PBE+D3 gives rhombohedral GaAlO₃ (space group R3c) ((0001) plane strained biaxially by -1%) a conduction-band effective mass of 0.33 mₑ.

DFT (LDA) predicts that tetragonal TeMoO₆ (space group P4/mbm) (at p = 5 GPa) (remark: doubtful) has a conduction-band effective mass of 0.17 mₑ.

revPBE gives monoclinic yttrium tantalate (space group P2₁) a conduction-band effective mass of 1.38 mₑ.

r²SCAN+D4 gives a 2D slab of Sb₂AsPSe₈ (remark: doubtful) a conduction-band effective mass of 0.41 mₑ.

DFT (LDA) gives zircon-type lanthanum vanadate ((100) plane strained biaxially by +2%) a conduction-band effective mass of 1.07 mₑ.

DFT-PBEsol predicts that monoclinic TiGe₂O₆ (space group C2) (uniaxial strain ∥ [001]: -3%) has a conduction-band effective mass of 1.27 mₑ.

DFT (LDA) predicts that rhombohedral YGaO₃ (space group R32) has a conduction-band effective mass of 0.37 mₑ.

rSCAN gives cubic Rb₂CuSbCl₆ (space group Fm3̄m) a conduction-band effective mass of 0.37 mₑ.

DFT-r2SCAN predicts that cubic cesium thallium trichloride (space group Fm3̄m) has a conduction-band effective mass of 0.31 mₑ.

r²SCAN+rVV10 predicts that rhombohedral AsPSeTe₂ (space group R3m) has a conduction-band effective mass of 0.11 mₑ.

DFT (LDA) predicts that hexagonal ordered Ge₁.₅Si₁.₅N₄ (space group P6̄) ((0001) plane strained biaxially by +3.6%) has a conduction-band effective mass of 0.34 mₑ.

PBE+D3(BJ) gives monoclinic ordered MoS₀.₂₅Se₁.₇₅ (space group Cm) (at p = 3 GPa) (remark: doubtful) a conduction-band effective mass of 0.48 mₑ.

PBE+D3 predicts that monoclinic Zn₂GeSiN₄ (space group Pc) ((001) plane strained biaxially by +0.75%) has a conduction-band effective mass of 0.26 mₑ.

DFT-PBE predicts that cubic LiPb₂O₆I (space group Fm3̄m) (+3% equibiaxial strain in (111), other strain components zero) has a conduction-band effective mass of 0.90 mₑ.

rSCAN gives lonsdaleite (carbon) (space group P6₃/mmc) (at p = 4 GPa) a conduction-band effective mass of 0.37 mₑ. When C (diamond, Fd-3m) at ambient pressure is measured, the electron mass is 0.386 m_e (single crystal, conductivity, time-resolved cyclotron resonance).

DFT-PBE predicts that Mg3Zn3S5Te (space group P3m1) has a conduction-band effective mass of 0.19 mₑ.